{"formula": "trigonal BaGa3Au2", "sg": "P-3m1, No. 164", "xc": "PBE", "remark": "doubtful: it includes the strain energy of another functional's geometry", "alloy formation enthalpy from the P6/mmm parent compounds BaGa5 and BaAu5 [meV/atom]": -123.6}
{"formula": "BaGaAu4", "sg": "P6/mmm", "xc": "LDA", "remark": "doubtful: the cell and its end members may not have kept one structure", "alloy formation enthalpy from the P6/mmm parent compounds BaGa5 and BaAu5 [meV/atom]": -41.80}